r²SCAN gives alpha-Ga₄GeO₈ in C2/m (at T = 300 K) a cubic anharmonicity of the forces at classical thermal amplitudes as a percentage of the harmonic term of 14, a four-phonon percentage of the total scattering rate of heat-carrying phonons of 4 and a percentage contribution of tunneling to thermal conductivity of 2.